Computed values

## Fe$_{7}$Ni$_{3}$ (space group C2/m), (100) surface plane, film thickness 6.3 Å
GGA-PBEsol results
work function: 4.43 eV

## YPt$_{3}$Ni$_{2}$ (space group P6/mmm), neutral interstitial H atom (H$_{i}$), pure-element reservoirs, 36-atom supercell
AM05 results
remark: doubtful: it includes the strain energy of another functional's geometry
defect formation energy: 0.38 eV

## W$_{3}$Ru (space group Pm$\bar{3}$n), vanadium atom occupying a W lattice site, site fraction 1/24
DFT-LDA results
density of states within about 0.4 eV of the Fermi level: 0.964 states/eV per atom

## MgCd4Se5 (space group I-4)
HSE06 hybrid DFT results
volume: 28.4 Å³/atom

## ordered K$_{0.75}$Na$_{0.25}$HS (space group P1)
DD-r2SCANH results
median energy of the optical transitions: 11.26 eV

## NaCaLuH6 (space group P-6), neutral Na-on-Ca antisite, 54-atom cell
HSE06 hybrid DFT results
calculated widest gap near the Fermi level: 4.242 eV
calculated gap between filled and empty levels: 0.000 eV

## Ag$_{14}$GaGe (space group Amm2), neutral Ga interstitial (Ga$_{i}$), pure-element reservoirs, 32-atom supercell
HSE06 hybrid DFT results
remark: doubtful: it includes the strain energy of another functional's geometry
defect formation energy: 1.82 eV

## Ca$_{2}$PdAu (space group Fm$\bar{3}$m), (110) surface plane, film thickness 5.0 Å
HISS+SOC results
remark: doubtful
density of states within about 0.2 eV of the Fermi level: 0.416 states/eV per atom

## Ga$_{2}$AlSb$_{3}$ (space group Cmc2$_{1}$), (100) surface plane, film thickness 13.0 Å
TASK results
ionization energy: 4.91 eV

## Ti$_{3}$Ir$_{3}$Si$_{2}$Ge (space group P$\bar{6}$)
r2SCAN meta-GGA results
volume: 14.7 Å³/atom

## NbSi$_{2}$ (space group P3$_{1}$12), neutral Nb-on-Si antisite defect (Nb$_{Si}$), 27-atom host supercell
r2SCAN+rVV10 results
density of states within about 0.4 eV of the Fermi level: 0.332 states/eV per atom

## AgGa2Se4 (space group I-4), Ge substituting for Ga (site 1 of 2), 1 in 10
r2SCAN meta-GGA results
remark: doubtful: it relaxed to a cell whose proportions differ from the given one's by over 8%
substitution energy: 0.21 eV